Calculated properties

copper in Fm-3m, No. 225, (111) cleavage with In replacing Cu atoms at the fracture plane, indium sheet concentration 18.09/nm², equivalent to 1 in each primitive planar cell, neutral supercell, split at an interlayer distance of 2.06 Å; PBEsol on rescaled r²SCAN geometries (remark: the same calculation in r2SCAN missed its lab check); E<sub>seg</sub> per In atom (bulk → relaxed cleavage surface, negative values weaken cohesion) -0.65 eV; relative change in relaxed work of separation with respect to the pure crystal -57.9 %